First-principles data

With GFN1-xTB (tight binding), we obtain for In2PAs [Ima2] a V/N of 27.2 Å3/atom.